Computed values

Ta3Ag2 (No. 12) was studied in r2SCAN meta-GGA, where its atomic volume equals 17.8 Å^3/atom.
Within HSE06+D3, ordered In0.5Al0.5Sb (No. 122) is found to have an atomic volume of 30.6 Å^3/atom.